Simulation summary

Compound; Symmetry; System; Theory; Frequency below which phonons contribute 50% of κL [cm⁻¹]; Frequency below which phonons contribute 90% of κL [cm⁻¹]
orthorhombic strontium zinc zirconium nitride (SrZnZr2N4); #63; T = 300 K; r²SCAN; 80; 284